Within rSCAN, Ta3Ti2WN6 (P3) (-1.2% biaxial strain in the (0001) plane) is found to have a DOS near EF (about ±0.4 eV) of 0.140 states/eV per atom.

GeC (germanium carbide) (Pm, #6) ([100] axis strained uniaxially by -1%) was studied in optB88-vdW, where its DOS near EF (about ±0.4 eV) equals 0.204 states/eV per atom.

Within r2SCAN, Nb2CN (Pm, #6) (under biaxial strain of -1% in the (100) plane) is found to have a DOS near EF (about ±0.4 eV) of 0.346 states/eV per atom, an energy relative to the unstrained structure of 3.957 meV/atom and a mean biaxial stress (tension positive) of -5.764 GPa.

VTa3S10 (P4mm, #99) (at 4 gigapascals) was studied in r2SCAN, where its DOS near EF (about ±0.4 eV) equals 0.376 states/eV per atom and its spin polarization near EF equals 34.45 %.

Mo3TaS8 (P-6m2, #187) ([0001] axis strained uniaxially by +1.5%) was studied in GFN1-xTB (tight binding) (remark: doubtful: it relaxed to a cell whose proportions differ from the given one's by over 8%), where its DOS near EF (about ±0.4 eV) equals 0.213 states/eV per atom, its energy relative to the unstrained structure equals 0.946 meV/atom and its uniaxial stress (+ tensile, − compressive) equals 1.110 GPa.

Within PBEsol, Hf5TaCN5 (P3m1, #156) is found to have a DOS near EF (about ±0.4 eV) of 0.268 states/eV per atom.

Ni7PdGe7Si (Pm, #6) was studied in MS2, where its DOS near EF (about ±0.4 eV) equals 0.325 states/eV per atom.

Within PBEsol, Ni3Ru2Ta2Si8 (R3m, #160) (under biaxial strain of +1% in the (0001) plane) is found to have a DOS near EF (about ±0.4 eV) of 0.481 states/eV per atom, an energy relative to the unstrained structure of 1.608 meV/atom and a mean biaxial stress (tension positive) of 1.755 GPa.

Within r2SCAN, Nb5TiC3N3 (Cm, #8) is found to have a DOS near EF (about ±0.4 eV) of 0.374 states/eV per atom.

Within PBE+D3(BJ), Al2B4N5P (P3m1, #156) (remark: doubtful: the k-mesh, or the interpolation on it, may be too coarse) is found to have a DOS near EF (about ±0.4 eV) of 0.166 states/eV per atom.

MoW2NbS8 (P-6m2, #187) was studied in r2SCAN, where its DOS near EF (about ±0.4 eV) equals 0.183 states/eV per atom.

Within PBE, Ti3Co2Ni2Si5 (Pmm2) (+2% biaxial strain in the (001) plane) is found to have a DOS near EF (about ±0.4 eV) of 0.442 states/eV per atom, an energy relative to the unstrained structure of 8.764 meV/atom and a mean biaxial stress (tension positive) of 4.772 GPa.

Within RPBE, VNbTi2O8 (Cmm2, #35) is found to have a DOS near EF (about ±0.4 eV) of 0.379 states/eV per atom, a spin polarization near EF of 79.00 % and a maximum spin magnetic moment on a single atom of 1.481 Bohr magnetons.

NbZr2HfO8 (P-4m2, #115) was studied in RPBE (remark: doubtful), where its DOS near EF (about ±0.4 eV) equals 0.254 states/eV per atom.

Within LDA, Sn2Nb2S6TeSe (P3m1, #156) is found to have a DOS near EF (about ±0.4 eV) of 0.384 states/eV per atom.

HfZr3Se8 (C2/m) (+3.6% shear strain between [100] and [010]) was studied in PBE, where its DOS near EF (about ±0.4 eV) equals 0.322 states/eV per atom, its energy relative to the unstrained structure equals 4.873 meV/atom and its shear stress component equals 1.901 GPa.

Sb7GaAs8 (Pm, #6) (lattice parameters set to In7GaAs8 values) was studied in r2SCAN, where its DOS near EF (about ±0.4 eV) equals 0.332 states/eV per atom.

NbMoN2 (P3m1, #156) (at 10 gigapascals) was studied in r2SCAN, where its DOS near EF (about ±0.4 eV) equals 0.377 states/eV per atom.

Within TPSS, Al2In5N5Sb2 (R3m, #160) is found to have a DOS near EF (about ±0.4 eV) of 0.185 states/eV per atom.

Cu3PS4 (Pm) was studied in LDA, where its DOS near EF (about ±0.4 eV) equals 0.425 states/eV per atom.

beta-brass (CuZn) (Pm-3m) was studied in PBE, where its DOS near EF (about ±0.4 eV) equals 0.251 states/eV per atom.

Ag3InO2 (Cmme, #67) (at 6 gigapascals) was studied in r2SCAN, where its DOS near EF (about ±0.4 eV) equals 0.166 states/eV per atom.

Within revPBE+D3(BJ), In3NAsSb (P3m1, #156) (at 1 gigapascals) is found to have a DOS near EF (about ±0.4 eV) of 0.142 states/eV per atom.

Fe3NiB4 (Pmn21) was studied in PBE, where its DOS near EF (about ±0.4 eV) equals 0.641 states/eV per atom, its spin polarization near EF equals -51.67 % and its maximum spin magnetic moment on a single atom equals 1.162 Bohr magnetons.

Within PBE, WCoP (Pnma, #62) (+3% (001) biaxial strain, out-of-plane dimension fixed) is found to have a DOS near EF (about ±0.4 eV) of 0.646 states/eV per atom, an energy relative to the unstrained structure of 37.22 meV/atom and a mean biaxial stress (tension positive) of 15.25 GPa.

Within r2SCAN, YMn3Nb3Ge6 (P6mm) (+0.8% biaxial strain in the (0001) plane) is found to have a DOS near EF (about ±0.4 eV) of 0.520 states/eV per atom, a spin polarization near EF of -0.52 % and a maximum spin magnetic moment on a single atom of 2.687 Bohr magnetons.

Within SCAN, HfZr2TaN4 (P3m1) is found to have a DOS near EF (about ±0.4 eV) of 0.308 states/eV per atom.

Within r2SCAN, Hf3Nb2Mo3N8 (Pm) is found to have a DOS near EF (about ±0.4 eV) of 0.372 states/eV per atom.

Within PBE, Ni4GeSi3 (P2_1/m, #11) (lattice parameters set to Pt4GeSi3 values) is found to have a DOS near EF (about ±0.4 eV) of 0.432 states/eV per atom.

NbVN2 (Imm2) was studied in r2SCAN, where its DOS near EF (about ±0.4 eV) equals 0.147 states/eV per atom and its energy relative to the Pmm2 ordering equals -21.27 meV/atom.

ZrTaNb4N6 (P3m1) (at 10 GPa) was studied in LDA, where its DOS near EF (about ±0.4 eV) equals 0.431 states/eV per atom.

Within r2SCAN, VTa2C3 (C2/c, #15) ([100]–[010] shear strain: +1.12%) is found to have a DOS near EF (about ±0.4 eV) of 0.421 states/eV per atom, an energy relative to the unstrained structure of 0.855 meV/atom and a shear stress component of 2.299 GPa.